Computed values

At the r2SCAN meta-GGA level, Fe6Ni3SiGe2 (space group Imm2) shows a V/N of 12 Å3/atom.
According to BEEF-vdW, Ca4BiTeSBr (space group I-4m2) has a V/N of 31 Å3/atom.
At the HSE06 hybrid DFT level, intermetallic AgNiSn (space group P42/mmc) shows a V/N of 18 Å3/atom.
At the DFT-LDA level, intermetallic TaCuZn2 (space group P4mm) shows a V/N of 14 Å3/atom.
At the r²SCAN+SOC level, intermetallic Li2RuGa3 (space group R-3m) shows a V/N of 16 Å3/atom.
According to r2SCAN meta-GGA, HgMgZnS2Se (space group Pm) has a V/N of 24 Å3/atom.
At the PET-OMAD-S (machine-learned potential) level, intermetallic InCu2Sn4 (space group R-3m) ((11-20) biaxial strain, ε = +1%) shows a V/N of 23 Å3/atom.
At the GGA-PBEsol level, intermetallic Sc2GaAl3 (space group R-3m) shows a V/N of 17 Å3/atom.
According to MACE-MPA-0 (machine-learned potential), Nb4CN3 (space group Fmm2) has a V/N of 11 Å3/atom.
At the r2SCAN meta-GGA level, CoPdCu2N (cobalt palladium copper nitride) (space group P4/mmm) ((001) biaxial strain, ε = -3%) shows a V/N of 11 Å3/atom.
At the r2SCAN meta-GGA level, double perovskite Ba2ScNbO6 (under 4 GPa pressure) shows a V/N of 14 Å3/atom.
At the EAM (force field) level, intermetallic Zr4NiCu (space group Cmmm) shows a V/N of 18 Å3/atom.